{"formula": "Fe2PtPd3Ni2", "sg": "Pmm2", "case": "+1.6% biaxial strain in the (001) plane, other dimensions held", "xc": "DFT-PBEsol", "avg. NN distance r_NN [Å]": 2.605, "shortest Pd–neighbor distance in the first coordination shell [Å]": 2.557, "longest Pd–neighbour distance in the first coordination sphere [Å]": 2.763}
{"formula": "Co2Pd2SiGe", "sg": "P3m1", "case": "-2.25% uniaxial strain along [0001], other dimensions held", "xc": "DFT-PBEsol", "avg. NN distance r_NN [Å]": 2.383, "shortest Si–neighbor distance in the first coordination shell [Å]": 2.316, "longest Si–neighbour distance in the first coordination sphere [Å]": 2.316}
{"formula": "InNbC₂", "sg": "P6₃mc", "xc": "DFT-PBEsol", "avg. NN distance r_NN [Å]": 2.047, "a [Å]": 3.558, "cell length c [Å]": 10.94}
{"formula": "Hf₄Zr₂NbN₇", "sg": "C2/m", "case": "+3% uniaxial strain along [001], other dimensions held", "xc": "DFT-PBE", "avg. NN distance r_NN [Å]": 2.250, "shortest Zr–neighbor distance in the first coordination shell [Å]": 2.278, "longest Zr–neighbour distance in the first coordination sphere [Å]": 2.387}
{"formula": "ordered Ga₀.₈Al₀.₂P₀.₄Sb₀.₆", "sg": "R3m", "case": "on the lattice of Ga4AlAs2Sb3", "xc": "DFT-PBEsol", "avg. NN distance r_NN [Å]": 2.508, "mean distance d_avg of the 4 nearest atoms from the P site [Å]": 2.490}
{"formula": "NbW₃S₇Se", "sg": "P3m1", "case": "+1.6% uniaxial strain along [11-20], other dimensions held", "xc": "r2SCAN+D3(BJ)", "avg. NN distance r_NN [Å]": 2.430, "shortest S–neighbor distance in the first coordination shell [Å]": 2.406, "longest S–neighbour distance in the first coordination sphere [Å]": 2.454}
{"formula": "IrCo₂Cu₂Al₁₀", "sg": "P4mm", "case": "+3% biaxial strain in the (001) plane, other dimensions held", "xc": "DFT-PBEsol", "avg. NN distance r_NN [Å]": 2.514, "shortest Cu–neighbor distance in the first coordination shell [Å]": 2.533, "longest Cu–neighbour distance in the first coordination sphere [Å]": 2.736}
{"formula": "InGaSTe", "sg": "Pmn21", "case": "+3% uniaxial strain along [100], other dimensions held", "xc": "DFT-PBEsol", "avg. NN distance r_NN [Å]": 2.591, "shortest Te–neighbor distance in the first coordination shell [Å]": 2.664, "longest Te–neighbour distance in the first coordination sphere [Å]": 2.713}
{"formula": "copper(I) oxide (Cu₂O)", "sg": "Pn3̄m", "case": "+3% biaxial strain in the (111) plane, other dimensions held", "xc": "DFT-PBE", "avg. NN distance r_NN [Å]": 1.897, "shortest Cu–neighbor distance in the first coordination shell [Å]": 1.892, "longest Cu–neighbour distance in the first coordination sphere [Å]": 1.901}
{"formula": "LiMgGa₂Ge₂", "sg": "P3m1", "case": "+6.75% shear strain between [0001] and [1-100]", "xc": "DFT-PBEsol", "avg. NN distance r_NN [Å]": 2.654, "shortest Li–neighbor distance in the first coordination shell [Å]": 2.761, "longest Li–neighbour distance in the first coordination sphere [Å]": 3.318}
{"formula": "Sr₂BiTaO₆", "sg": "Pmm2", "case": "on the lattice of Ba2BiTaO6", "xc": "DFT-PBEsol", "avg. NN distance r_NN [Å]": 2.093, "mean distance d_avg of the 8 nearest atoms from the Sr site [Å]": 2.800}
{"formula": "FeCo₇", "sg": "Cmm2", "case": "+2% uniaxial strain along [010], other dimensions held", "xc": "DFT-PBE", "avg. NN distance r_NN [Å]": 2.485, "shortest Co–neighbor distance in the first coordination shell [Å]": 2.484, "longest Co–neighbour distance in the first coordination sphere [Å]": 2.564}